Computed values

[HSE06 on r2SCAN geometries] amorphous 2:1:1 indium-gallium-zinc oxide, 18 Ga atoms, defect-free quenched configuration #8 (remark: such values missed their lab check; a learned potential made the glass): mean absolute ⁷¹Ga NQCC (C_Q) over all Ga nuclei = 18.2 MHz, average magnitude of C_Q(⁷¹Ga) for the 11 Ga atoms bonded to 4 O = 19.1 MHz, average magnitude of C_Q(⁷¹Ga) for the 7 Ga atoms bonded to 5 O = 16.8 MHz
[HSE06 on r2SCAN+rVV10 geometries] wz-AlN:Sr,Hf with 8.33% Sr and 8.33% Hf as percentages of all cation sites, zero external stress, single Al₄₀Sr₄Hf₄N₄₈ SQS cell, concerted ferroelectric switching via layered hexagonal geometry: calculated electronic band gap (at the transition state) = 3.35 eV
[r2SCAN on r2SCAN+rVV10 geometries] ZrO₂(1̄11) (monoclinic, hydroxylated, bridging OH at 4.5 nm⁻²), C atom (bonded to O, and to Zr of the surface) of intact adsorbed CO, adsorbed at a surface density of 0.75 × 10¹⁴ per cm²: ground-state Bader charge of C = 1.12 e
[r²SCAN] amorphous Ga-Zn-O with Ga:Zn = 2:1, Ga atom (bonded to 4 O; 2.94 Å from the defect) at an O vacancy holding one H (charge +1; as H on metal; the missing O was bonded to 3 Ga; nearest metals Ga at 1.8 Å, Ga at 1.9 Å, Ga at 2.9 Å, Ga at 3.5 Å and Zn at 3.5 Å) (remark: such values missed their lab check; a learned potential made the glass): ⁷¹Ga C_Q = 26.3 MHz, η (EFG) = 0.51
[r²SCAN] hafnon (HfSiO₄), Ni incorporated on the Hf sublattice (NiHf), net magnetization 2 μB (q = -2), 1 μB (q = -3) (remark: the carrier changes its orbital on the way; a real capture probably passes through an excited state; from an extrapolated curve; such barriers missed their lab check, and real ones can be far lower): classical activation energy for electron capture at charge -2, from the CC diagram = 0.16 eV, Marcus activation energy for electron capture by the defect in charge state -2 = 0.14 eV
[r2SCAN+rVV10 on r2SCAN geometries] Al₂O₃ [No. 167], (011̄2) cleavage with Ca replacing Al atoms at the fracture plane, corundum-type structure, 2.05 Ca per nm² or 1 per 2 primitive cells of the plane, neutral cell, cut between atomic planes 1.35 Å apart, with O outermost on both sides (remark: not checked against measurements; may depend on the slab's thickness): segregation energy per Ca atom from the bulk to the relaxed fracture surface (negative for an embrittler) = -3.14 eV, relative change in relaxed work of separation with respect to the pure crystal = -23.4 %, relaxed cleavage energy (sum over both faces) = 3.37 J m⁻²
[r2SCAN molecular dynamics] Si(110), with one H on each top Si atom, then modified (added HCl: 4.8 per nm²), recoil ejection of H from the surface, kick along the outward normal to the H atom, which has 1 H-Si bond to the surface and lies 0.81 Å below the highest atom, 1.25 nm² cell at 0 K, one trajectory after a recoil of 4.299 eV: maximum force opposing ejection of the H atom = 2.95 eV/Å, outward normal displacement of H at peak force = 1.15 Å, outgoing angle θ_out measured from the normal as the H gets clear of the surface = 42 degrees, E_kin,∥(H) on clearing the surface = 0.15 eV, total kinetic energy of the slab atoms at the moment the H comes clear = 0.11 eV, maximum substrate atom displacement at the moment of H escape = 0.21 Å
[HISS + one-dimensional multiphonon theory with HSE06 coupling] 2H-AlN, Li incorporated on the Al sublattice (LiAl), M_tot = 3 μ_B at q = +1, M_tot = 2 μ_B at q = 0, metastable state at q = 0 (remark: the spin is unsure; such values missed their lab check badly, and real capture can be far faster): direct multiphonon-emission cross section for valence-band hole capture at room temperature, q = 0 = 1.6e-14 cm²
[GGA-PBEsol] Al₃Sc(111)/N-terminated TiN(111) coincidence interface with an interstitial C atom, 1 solute per 0.87 nm², 1:4 surface unit cell match, twist angle 0°, TiN strain -3.4% and -3.4% (remark: the same calculation in r2SCAN missed its lab check; an idealized interface, with no sites tried inside the TiN; the conductor would break within itself first): Rice-Wang strengthening energy per solute atom (positive = strengthening, negative = embrittling), solute remaining on the TiN surface = -1.69 eV
[ωB97X-D3(BJ)] the reactant complex of the gas-phase ligand exchange WO(CH3)3Cl + Al(CH3)3 → WO(CH3)4 + Al(CH3)2Cl, singlet: r(Al–Cl) for the bond made in the reaction = 4.17 Å, MBO(Al–Cl) for the bond formed during the reaction = 0.00
[rev-vdW-DF2] bare surface of amorphous InGaZnO₄, band of the antisymmetric deformation of CH3 bonded to Ga (mixed with the antisymmetric deformation of CH3 bonded to Al; 2 modes per cell) at the reacting site before the step AlMe2* → AlMe* + Me* (earlier: AlMe3 monomer dissociates at its bond to Me), 1.2 nm² per periodic cell (remark: such values missed their lab check in r2SCAN+rVV10; one small patch, and a learned potential made the glass): harmonic band position averaged over modes with intensities as weights = 1400 1/cm
[RPBE//rev-vdW-DF2] reaction Al(acac)(CH3)* → Al(acac)* + CH3* on Al-terminated NiAl(100), acac: acetylacetonate (remark: this method puts whole depositions too far uphill): reaction energy at infinite separation of the adsorbed species = 0.53 eV
[r2SCAN+rVV10 with HSE06 band edges] MgZnSe₂ [No. 115], Ta incorporated on the Zn sublattice (TaZn), ordered phase of the alloy (remark: a charge may not be stable): minimum stable charge q_min = -1 e
[PBEsol ΔSCF on r2SCAN+rVV10 geometries] hydroxylated (1̄11) face of monoclinic-phase HfO₂ bearing 2.3 terminal and 2.3 bridging OH groups per square nanometer, Ir atom (in C10H14IrO4; bonded to 4 O, and to 2 O of the surface) of the adsorbed product of the step O-H* + Ir(acac)3 → O-Ir(acac)2* + Hacac, adsorbed at a surface density of 0.76 × 10¹⁴ per cm² (remark: not checked against measurements; the product may have lower forms; less sure for a transition metal in a compound): core-level Ir 4f7/2 binding-energy shift (relative to Ir bonded to 6 O in gaseous Ir(acac)3) = 0.08 eV
[PBEsol on rescaled r2SCAN geometries] IrO₂ [No. 136], B interstitial (Bᵢ), in 1 bar B₂H₆ + 1 bar H₂, provided no compound precipitates (remark: not checked against measurements; beyond the dilute limit, so only a formal value): log10 of the boron solubility (atoms per host atom) at 100 °C = 5.9, log10 of the boron solubility (atoms per host atom) at 400 °C = 5.3, log10 of the boron solubility (atoms per host atom) at 800 °C = 5.2
[r2SCAN+rVV10 on rescaled r2SCAN geometries] NiSi₂ [No. 225], O bound to the Ni vacancy (remark: not checked against measurements): log10 of the vacancy-to-host-atom ratio at which half of the oxygen is trapped at 100 °C = -15.6, log10 of the vacancy-to-host-atom ratio at which half of the oxygen is trapped at 400 °C = -8.9, log10 of the vacancy-to-host-atom ratio at which half of the oxygen is trapped at 800 °C = -5.8
[r2SCAN on HSE06 geometries] HfZrO4 [Pc], N on O's site next to N on O's site, polar orthorhombic phase, Hf and Zr in alternate (001) planes, charge -1, spin 1/2, on the O site with 2 Hf and 1 Zr at a mean 2.11 Å and the O site with 2 Hf and 2 Zr at a mean 2.19 Å, about C1 symmetry, nucleus: Zr with 5 O at 2.06 to 2.29 Å and 2 N at 2.09 to 2.21 Å, 2.21 Å from the atom with the most spin (remark: this charge is never the stable one; the sign means little, as η is near 1): e²qQ/h (⁹¹Zr) = 22.5 MHz
[harmonic transition-state theory on rev-vdW-DF2] reaction SiH2Cl2* → SiHCl2* + H* on Si-terminated IrSi(011) (axes b < a < c) precovered with 4.4 PF3 per nm², slab cell with a surface area of 1.57 nm² (remark: this method missed its lab check on clean surfaces' barriers): log10 of the forward rate coefficient in s⁻¹ at 200 °C = 4.8, log10 of the forward rate coefficient in s⁻¹ at 300 °C = 5.9, log10 of the forward rate coefficient in s⁻¹ at 400 °C = 6.7, base-10 logarithm of the per-site reverse rate constant in s⁻¹ at 300 °C and unit coverages = 5.4, decadic logarithm of the reactive sticking coefficient at 300 °C in the absence of blocking by the layer = -7.5
[DD-PBE0 on HSE06 geometries] 3C-SiC [F-43m], P on Si's site next to a vacancy of C, 3C polytype, charge +2, spin 1/2, about C3v symmetry, nucleus: Si with 3 C at 1.84 to 1.86 Å, 3.27 Å from the atom with the most spin, mean of 3 alike (remark: the isotropic part lacks core polarization): isotropic hyperfine constant a(²⁹Si) = -36.8 MHz, ²⁹Si anisotropic hyperfine parameter b (with A∥ = a + 2b) = -7.82 MHz
[r2SCAN+rVV10] SiO₂(101) (α-cristobalite, 4.9 single silanols/nm²), band of the symmetric C-H stretch of CH2 bonded to two C (mixed with the C-H stretch of CH2 bonded to two C; the lower in wavenumber of 2 such; one mode per cell) at the reacting site after the step O-H* + Ir(EtCp)(cod) → O-Ir(cod)* + EtCpH (cod = 1,5-cyclooctadiene), 1.6 nm² per periodic cell (remark: not checked against measurements; the product may have lower forms): infrared band strength per cell for out-of-plane polarisation = 24 km/mol
[r²SCAN] V₂AlC [No. 194], Ga incorporated on the C sublattice (Ga_C) (remark: not checked against measurements): dissolution energy of Ga with bulk Ga and diamond as reference states = 5.52 eV
[HSE] zinc-blende CdTe, C incorporated on the Cd sublattice (CCd): nearest-neighbor C-Te distance (charge state +2) = 2.26 Å, C dopant offset from the lattice site at q = +2 = 0.03 Å, nearest-neighbor C-Te distance (charge state +1) = 2.32 Å, C dopant offset from the lattice site at q = +1 = 0.03 Å
[HSE] interstitial O near the interface of SiO2 on GaN(1-100), 0.7 Å into the amorphous SiO2 from interface 1, bonded to 2 Ga + 1 Si at charge +2, bonded to 1 Ga + 1 Si at charge -2 (remark: one site in one model; includes a wider rearrangement of the stack; the defect moves or rebonds away from this site; this method missed its lab check; includes rebonding): Franck–Condon (vertical) charge transition level, +2 → +1, above the GaN valence band edge = 2.32 eV, reorganization energy in the final charge state, q = +2 → +1 = 1.35 eV, Franck–Condon (vertical) charge transition level, +1 → +2, above the GaN valence band edge = -0.14 eV, reorganization energy in the final charge state, q = +1 → +2 = 1.11 eV, ΔQ (+2/+1) = 4.5 amu^½ Å
[PBE0-D3(BJ)//ωB97X-D3(BJ)] reactant complex of the gas-phase abstraction Ti(N(CH3)2)2Cl2 + Cl → Ti(CH3NCH2)(N(CH3)2)Cl2 + HCl, in the doublet electronic state (remark: not checked against measurements): ΔH_298 with respect to the isolated reactants = -165.1 kJ/mol
[HSE06 (partly with r2SCAN force constants) + T-matrix and Boltzmann transport] zinc-blende InAs [No. 216], Pb incorporated on the In sublattice (PbIn), +1 charge state, 1 × 10²⁰ defects per cm³, excluding phonon scattering by free carriers (remark: the same calculation in r2SCAN missed its lab check on dopants that give free carriers): phonon thermal conductivity at room temperature with the defect's mass mismatch but unchanged force constants = 18.7 W/(m·K)
[TASK] O_i point defect near the interface of a-HfO₂ on a-InGaZn₄O₇, at a depth of 2.4 Å in amorphous HfO₂ from interface 1, bonded to 3 Hf + 1 O for q = +2 and to 4 Hf for q = -2 (remark: one site in one model; a metastable level in HSE06; the glass itself may hold the carrier; the defect moves or rebonds away from this site; its depth differs with its charge; the same calculation in HSE06 missed its lab check): (+2/+1) charge transition level above the VBM of amorphous InGaZn₄O₇ = 0.75 eV
[transition-state theory on r2SCAN+rVV10] biaxially strained GaN(101̄0) (+1.5% in plane, otherwise clean), reaction H* + H* → H2(g) (recombinative desorption) at two bonded surface atoms (Ga-H and N-H), in-plane supercell area 1.35 nm² (remark: this method missed its lab check on barriers): base-10 logarithm of the barrier-crossing rate constant in s⁻¹ at 700 °C = 1.5, base-10 logarithm of the barrier-crossing rate constant in s⁻¹ at 900 °C = 3.5, base-10 logarithm of the barrier-crossing rate constant in s⁻¹ at 1100 °C = 5.0
[r2SCAN on HSE06 geometries] bixbyite In₂O₃ [No. 206], Hf-Zn pair (HfIn–ZnIn), charge +1, spin 1/2, on the In site with 6 O at a mean 2.19 Å and the In site with 6 O at a mean 2.19 Å, about C1 symmetry, nucleus: Hf with 6 O at 2.04 to 2.20 Å, part of the defect, 5.07 Å from the atom with the most spin (remark: a lower, rearranged state exists): spin density integrated over the atom's Voronoi cell = -0.001 electrons
[a mean-field microkinetic model on optB88-vdW//rev-vdW-DF2 (worse than guessing on published processes)] thermal ALD of TiSi on Si-terminated TiSi(210) (axes b < c < a) from TiCpCl3, then SiHCl3, then H2, doses: 10 Pa for 2 s then 100 Pa for 10 s then 100 Pa for 10 s, with 5 s purges (remark: this model missed its lab check; the model has no sink for the precursor's carbon, so any that stays limits growth; some by-products' volatility is assumed; etching, with solid TiC favoured; that may be false, as this functional puts deposition too far uphill; the amount may depend on the film's assumed reach; the cycles swing, perhaps falsely, and their mean is taken; etching may be this functional's error): net growth per cycle of silicon at a deposition temperature of 400 °C = -2.0 atoms/nm², net growth per cycle of titanium at a deposition temperature of 400 °C = -2.0 atoms/nm²
[r2SCAN+rVV10//rev-vdW-DF2] surface reaction O₂(ad) → 2 O(ad) on Ru(0001) with coadsorbed CH₃ (5.9 nm⁻²), slab cell with a surface area of 1.02 nm² (remark: the same calculation in rev-vdW-DF2 missed its lab check on clean surfaces' barriers; an adsorbed state may be short-lived): ETS − EIS, with the adsorbed reactant as initial state = 0.11 eV
[rev-vdW-DF2] clean Mo(110) single-crystal surface, ordered monolayer of the alcohol C4H10O (R-OH → RO* + ½ H2, R = butyl), 4.09 molecules per square nanometre, with 2 in the computational cell: number of gauche defects in the tails = 0 per cell, mean number of surface anchoring bonds = 3 per molecule, mean O_ads–Mo_surf bond length = 2.21 Å
[harmonic transition-state theory on RPBE//rev-vdW-DF2] splitting of adsorbed SiBrI₂ into adsorbed SiI₂ and one bromine adatom on the silicon-terminated (210) face of HfSi (axis lengths b < c < a) (remark: the saddle is mainly another motion than the bond's breaking; further bonds break past the saddle): log10 of the forward rate coefficient in s⁻¹ at 200 °C = 11.6, log10 of the forward rate coefficient in s⁻¹ at 300 °C = 11.8, log10 of the forward rate coefficient in s⁻¹ at 400 °C = 11.9, base-10 logarithm of the per-site reverse rate constant in s⁻¹ at 300 °C and unit coverages = 7.2